compound & case & theory & result \\
\hline
second intermediate in the HF-assisted hydrolysis of the Si–N bond of SiF$_3$-NHSiH$_3$ (silicon nitride cluster model) in aqueous solution & 3 further explicit waters, etchant at 1 mol/L, associative path; at this point: adduct & B3LYP-D4/C-PCM & Si-N distance (bond to the leaving group) 1.958 Å; Si-O distance (new bond) 1.645 Å; angle between the new bond and the bond to the leaving group 88 degrees \\
intermediate in the aqueous cleavage of the Si-N bond of Si(OH)3-NH2 (a cluster model of silicon nitride) by water (helped by F⁻) & 3 further explicit waters, etchant at 1 mol/L, associative path; at this point: adduct & B3LYP-D4/C-PCM & Si-N distance (bond to the leaving group) 1.957 Å \\
second saddle point along the path for aqueous-phase Si–N cleavage by NH$_2$O⁻ in a Si(NH$_2$)$_2$(OH)–NHSiH$_3$ cluster representing silicon nitride & 3 further explicit waters, etchant at 1 mol/L, associative path; at this point: H transfer & B3LYP-D4/C-PCM & Si-N distance (bond to the leaving group) 1.957 Å; magnitude of the imaginary frequency 910 cm-1 \\
second intermediate in the aqueous cleavage of the Si-N bond of Si(OH)2-NH in the ring Si(OH)2NH(SiH2NH)3 (a cluster model of silicon nitride) by water (helped by H3PO4) & 3 further explicit waters, etchant at 1 mol/L, associative path; at this point: adduct & B3LYP-D4/C-PCM & Si-N distance (bond to the leaving group) 2.042 Å \\
first transition state in the aqueous cleavage of the Si-N bond of SiF3-NHSiH3 (a cluster model of silicon nitride) by water (helped by F⁻) & 3 further explicit waters, etchant at 1 mol/L, associative path; at this point: Si-F forms & B3LYP-D4/C-PCM & Si-N distance (bond to the leaving group) 1.662 Å; magnitude of the imaginary frequency 34 cm-1; Si-F distance (forming bond) 3.002 Å; angle between the forming bond and the bond to the leaving group 65 degrees \\
third transition state in the aqueous cleavage of the Si-N bond of Si(NH2)2F-NHSiH3 (a cluster model of silicon nitride) by HO2⁻ (keeping its O-O bond) & 3 further explicit waters, etchant at 1 mol/L, associative path; at this point: Si-N breaks & B3LYP-D4/C-PCM & Si-N distance (bond to the leaving group) 2.868 Å; magnitude of the imaginary frequency 55 cm-1 \\
gas-phase reaction Si(CH3)3(NHSi(CH3)3) + cyclo[OSiH2OSiH2OSiH2] → Si(CH3)3(NHSiH2OSiH2OSiH2OSi(CH3)3) & second reactant: a molecular model of a siloxane ring of three Si; surface modeled: silica & ωB97X-D3(BJ) & Si-N distance (reacting bond in the first reactant) 1.73 Å; Si-N Mayer bond order (reacting bond in the first reactant) 1.08; Hirshfeld charge on the Si at the reaction site in the first reactant 0.42 e; Si-O distance (reacting bond in the second reactant) 1.64 Å; Si-O Mayer bond order (reacting bond in the second reactant) 1.11; Hirshfeld charge on the Si at the reaction site in the second reactant 0.51 e \\
the fifth transition state in the aqueous cleavage of the Si-N bond of SiF2-NH in the ring SiF2NH(SiH2NH)2 (a cluster model of silicon nitride) by acid hydrolysis with H3O⁺ & 3 further explicit waters, etchant at 1 mol/L, associative path; at this point: Si-O forms & B3LYP-D4/C-PCM & Si-N distance (bond to the leaving group) 1.836 Å; magnitude of the imaginary frequency 83 cm-1; Si-O distance (forming bond) 2.893 Å; angle between the forming bond and the bond to the leaving group 163 degrees \\
eighth transition state in the aqueous cleavage of the Si-N bond of Si(NH2)2F-NHSiH3 (a cluster model of silicon nitride) by water (helped by H3PO4) & 3 further explicit waters, etchant at 1 mol/L, associative path; at this point: Si-N breaks & B3LYP-D4/C-PCM & Si-N distance (bond to the leaving group) 2.958 Å; magnitude of the imaginary frequency 82 cm-1 \\
intermediate (INT) along the aqueous-phase pathway for Si–N bond breaking by F⁻ in the Si(OH)$_3$-NHBH$_2$ cluster model of SiBN & 3 further explicit waters, etchant at 1 mol/L, associative path; at this point: adduct & B3LYP-D4/C-PCM & Si-N distance (bond to the leaving group) 1.777 Å; Si-F distance (new bond) 1.771 Å; angle between the new bond and the bond to the leaving group 88 degrees \\
the transition state of the gas-phase reaction Si(CH3)2(N(CH3)2)2 + SiCl(OSiH3)3 → SiCl(CH3)2(N(CH3)2) + Si(OSiH3)3(N(CH3)2) & singlet path; second reactant: a molecular model of a chloride; surface modeled: silica & ωB97X-D3(BJ) & Si-N distance (breaking bond) 2.50 Å; Si-N Mayer bond order (breaking bond) 0.27; Si-Cl distance (breaking bond) 3.00 Å; Si-Cl Mayer bond order (breaking bond) 0.12; Si-Cl distance (forming bond) 2.31 Å; Si-Cl Mayer bond order (forming bond) 0.70 \\
the second transition state in the aqueous cleavage of the Si-N bond of SiF3-NH2 (a cluster model of silicon nitride) by H3PO4 & 3 further explicit waters, etchant at 1 mol/L, associative path; at this point: H transfer & B3LYP-D4/C-PCM & Si-N distance (bond to the leaving group) 1.770 Å; magnitude of the imaginary frequency 805 cm-1 \\
second reaction intermediate for Si–N bond cleavage by HCl in the silicon nitride cluster model Si(NH$_2$)$_2$F-NHSiH$_3$ in aqueous solution & 3 further explicit waters, etchant at 1 mol/L, its parts already together, associative path; at this point: adduct & B3LYP-D4/C-PCM & Si-N distance (bond to the leaving group) 1.729 Å; Si-O distance (new bond) 1.707 Å; angle between the new bond and the bond to the leaving group 119 degrees \\
gaseous Si(NSi2H6)⁻ & triplet, anion of: (disilylamido)silicon & ωB97X-D3(BJ) & Si-N distance (center to ligand) 1.864 Å \\
third intermediate in the aqueous cleavage of the Si-N bond of Si(NHSiH3)2F-NHSiH3 (a cluster model of silicon nitride) by F⁻ & 3 further explicit waters, etchant at 1 mol/L, associative path; at this point: adduct & B3LYP-D4/C-PCM & Si-N distance (bond to the leaving group) 1.812 Å; Si-O distance (new bond) 1.774 Å; angle between the new bond and the bond to the leaving group 89 degrees \\
second intermediate in the aqueous cleavage of the Si-N bond of SiH(NH2)2-NHSiH3 (a cluster model of hydrogen-rich nitride or polysilazane) by HF & 3 further explicit waters, etchant at 1 mol/L, associative path; at this point: adduct & B3LYP-D4/C-PCM & Si-N distance (bond to the leaving group) 1.719 Å; Si-F distance (new bond) 1.713 Å; angle between the new bond and the bond to the leaving group 92 degrees \\
first transition state in the aqueous cleavage of the Si-N bond of Si(NH2)2(OH)-NH2 (a cluster model of silicon nitride) by acid hydrolysis with H3O⁺ & 3 further explicit waters, etchant at 1 mol/L, associative path; at this point: Si-O forms & B3LYP-D4/C-PCM & Si-N distance (bond to the leaving group) 1.874 Å; magnitude of the imaginary frequency 94 cm-1; Si-O distance (forming bond) 2.626 Å; angle between the forming bond and the bond to the leaving group 175 degrees \\
TS1 for HF-assisted Si–N hydrolysis of Si(NHSiH$_3$)$_3$-NH$_2$ (Si3N4 cluster model) in water & 3 further explicit waters, etchant at 1 mol/L, associative path; at this point: Si-O forms and H transfer & B3LYP-D4/C-PCM & Si-N distance (bond to the leaving group) 1.898 Å; magnitude of the imaginary frequency 117 cm-1; Si-O distance (forming bond) 2.303 Å; angle between the forming bond and the bond to the leaving group 179 degrees \\
gaseous Si(NMe2)(OMe)2 & name: (dimethylamido)dimethoxosilicon & ωB97X-D3(BJ) & Si-N distance 1.719 Å; Si-O distance (center to ligand) 1.651 Å; smallest N-Si-O angle 104 degrees; largest N-Si-O angle 109 degrees; O-Si-O angle 112 degrees \\
first intermediate in the aqueous cleavage of the Si-N bond of Si(OH)2-NH in the ring Si(OH)2NH(SiH2NH)2 (a cluster model of silicon nitride) by H3PO4 & 3 further explicit waters, etchant at 1 mol/L, associative path; at this point: adduct & B3LYP-D4/C-PCM & Si-N distance (bond to the leaving group) 1.735 Å \\
first transition state in the aqueous cleavage of the Si-N bond of Si(NH2)3-N(SiH3)2 (a cluster model of silicon nitride) by H3PO4 with H3O⁺ & 3 further explicit waters, etchant at 1 mol/L, its parts already together, associative path; at this point: Si-O forms & B3LYP-D4/C-PCM & Si-N distance (bond to the leaving group) 1.688 Å; magnitude of the imaginary frequency 40 cm-1; Si-O distance (forming bond) 2.900 Å; angle between the forming bond and the bond to the leaving group 86 degrees \\
first intermediate in the aqueous cleavage of the Si-N bond of Si(NH2)2F-NH2 (a cluster model of silicon nitride) by HF with H3O⁺ & 3 further explicit waters, etchant at 1 mol/L, its parts already together, associative path; at this point: adduct & B3LYP-D4/C-PCM & Si-N distance (bond to the leaving group) 1.709 Å \\
reactant complex of the gas-phase reaction Si(CH3)3(NHSi(CH3)3) + SiH3OH → Si(CH3)3(OSiH3) + Si(CH3)3(NH2) & singlet; second reactant: a molecular model of a lone silanol, in its smallest model; surface modeled: silica & ωB97X-D3(BJ) & Si-N distance (bond that the reaction breaks) 1.76 Å; Si-N Mayer bond order (bond that the reaction breaks) 0.98; H-O distance (bond that the reaction breaks) 0.98 Å; H-O Mayer bond order (bond that the reaction breaks) 0.87; Si-O distance (bond that the reaction forms) 3.67 Å; Si-O Mayer bond order (bond that the reaction forms) 0.02 \\
the second intermediate in the aqueous cleavage of the Si-N bond of Si(NH2)2F-N(SiH3)2 (a cluster model of silicon nitride) by H3PO4 & 3 further explicit waters, etchant at 1 mol/L, associative path; at this point: adduct & B3LYP-D4/C-PCM & Si-N distance (bond to the leaving group) 1.729 Å; Si-O distance (new bond) 1.648 Å; angle between the new bond and the bond to the leaving group 113 degrees \\
third intermediate in the aqueous cleavage of the Si-N bond of Si(NH2)3-N(SiH3)2 (a cluster model of silicon nitride) by acid hydrolysis with H3O⁺ & 3 further explicit waters, etchant at 1 mol/L, associative path; at this point: adduct & B3LYP-D4/C-PCM & Si-N distance (bond to the leaving group) 1.816 Å \\
second transition state in the aqueous cleavage of the Si-N bond of Si(OH)3-NHSiH3 (a cluster model of silicon nitride) by F⁻ with NH4⁺ & 3 further explicit waters, etchant at 1 mol/L, its parts already together, associative path; at this point: H transfer & B3LYP-D4/C-PCM & Si-N distance (bond to the leaving group) 1.865 Å; magnitude of the imaginary frequency 1059 cm-1 \\
the fourth intermediate in the aqueous cleavage of the Si-N bond of Si(OSiH3)2(NH2)-NHSiH3 (a cluster model of silicon oxynitride) by water (helped by H3PO4) & 3 further explicit waters, etchant at 1 mol/L, associative path; at this point: adduct & B3LYP-D4/C-PCM & Si-N distance (bond to the leaving group) 1.971 Å \\
first transition state in the aqueous cleavage of the Si-N bond of Si(NH2)3-NHSiH3 (a cluster model of silicon nitride) by HO2⁻ (keeping its O-O bond) & 3 further explicit waters, etchant at 1 mol/L, associative path; at this point: Si-O forms & B3LYP-D4/C-PCM & Si-N distance (bond to the leaving group) 1.730 Å; magnitude of the imaginary frequency 127 cm-1; Si-O distance (forming bond) 2.427 Å; angle between the forming bond and the bond to the leaving group 78 degrees \\
gas-phase reaction Si(CH3)3(OCH3) + Si(NH2)(OSiH3)3 → Si(CH3)3(NHSi(OSiH3)3) + CH3OH & second reactant: a molecular model of an amino group on oxide; surface modeled: silicon oxynitride & ωB97X-D3(BJ) & Si-N distance (new bond in the first product) 1.75 Å; Si-N Mayer bond order (new bond in the first product) 1.01; Hirshfeld charge on the Si at the reaction site in the first product 0.43 e; H-O distance (new bond in the second product) 0.96 Å; H-O Mayer bond order (new bond in the second product) 0.98 \\
TS2 for cleavage of the Si–N bond of Si(NH$_2$)$_2$F–NHSiH$_3$ (silicon nitride cluster model) by aqueous H$_3$PO$_4$ & 3 further explicit waters, etchant at 1 mol/L, associative path; at this point: 2 H transfers & B3LYP-D4/C-PCM & Si-N distance (bond to the leaving group) 1.718 Å; magnitude of the imaginary frequency 1065 cm-1 \\
first transition state in the aqueous cleavage of the Si-N bond of Si(OSiH3)2(NH2)-NHSiH3 (a cluster model of silicon oxynitride) by HF with H3O⁺ & 3 further explicit waters, etchant at 1 mol/L, its parts already together, associative path; at this point: Si-F forms and 2 H transfers & B3LYP-D4/C-PCM & Si-N distance (bond to the leaving group) 1.687 Å; magnitude of the imaginary frequency 117 cm-1; Si-F distance (forming bond) 2.457 Å; angle between the forming bond and the bond to the leaving group 79 degrees \\
first transition state in the aqueous cleavage of the Si-N bond of Si(NHSiH3)(OSiH3)(OH)-NHSiH3 (a cluster model of silicon oxynitride) by HF2⁻ & 3 further explicit waters, etchant at 1 mol/L, associative path; at this point: Si-F forms & B3LYP-D4/C-PCM & Si-N distance (bond to the leaving group) 1.715 Å; magnitude of the imaginary frequency 98 cm-1; Si-F distance (forming bond) 2.283 Å; angle between the forming bond and the bond to the leaving group 82 degrees \\